First-principles data

* Ga2Au2Y [I4/mmm], (100) surface plane, t_film = 6.0 Å: PET-MAD-S 1.6 (machine-learned potential) surface energy γ 1.23 J/m2
* Al2Ta3C [P4132], F dopant on a C site, 1 out of 4: DFT-r2SCAN substitution energy 0.50 eV